Simulation summary

[r²SCAN] AgCuSn2 (space group P3m1) (remark: doubtful: it includes the strain energy of another functional's geometry): heat of formation = 0.28 eV/atom
[SevenNet-l3i5 (machine-learned potential)] NiCoRuSi6 (space group I4mm): heat of formation = -0.44 eV/atom
[PBE] Cd6S5Se (space group P-3m1): heat of formation = -0.51 eV/atom
[PET-MAD-S 1.6 (machine-learned potential)] ordered Sn0.0625Ge0.0625Si0.875 (space group P-42m): heat of formation = 0.04 eV/atom
[PET-MAD-S 1.6 (machine-learned potential)] ordered Ga0.4Al0.6As (space group R3m): heat of formation = -0.55 eV/atom
[PBE] AlCd (space group Fd-3m) (remark: doubtful: it includes the strain energy of another functional's geometry): heat of formation = 0.22 eV/atom
[PW91] MnPtNi2 (space group Pmm2) (remark: doubtful: it includes the strain energy of another functional's geometry): heat of formation = -0.19 eV/atom
[PBEsol] InYN2 (space group R-3m): heat of formation = -0.89 eV/atom
[PBE] ordered In0.5Al0.5P0.25Sb0.75 (space group Pmm2): heat of formation = -0.19 eV/atom
[MACE-MPA-0 (machine-learned potential)] C15 Ni2Zr: heat of formation = -0.41 eV/atom
[SevenNet-l3i5 (machine-learned potential)] Ni3PtGeSi3 (space group Pm): heat of formation = -0.50 eV/atom
[PET-OMat-S (machine-learned potential)] Sn2ZnCa (space group P4/mmm): heat of formation = -0.33 eV/atom
[PBE] BaSrBi2Sb2 (space group Cm): heat of formation = -0.56 eV/atom
[PET-OMAD-S (machine-learned potential)] Ga3PAs2 (space group P3m1), P3m1 order with 33% unlike pairs: heat of formation = -0.33 eV/atom
[PBE+D3(BJ)] CuI (cuprous iodide) (space group Fm-3m): heat of formation = -0.14 eV/atom; vs experiment: CuI (F-43m): formation enthalpy = -67.8 kJ/mol (298.15 K)
[r²SCAN] InCuAgPt (space group Pmmm) (remark: doubtful: it includes the strain energy of another functional's geometry): heat of formation = -0.19 eV/atom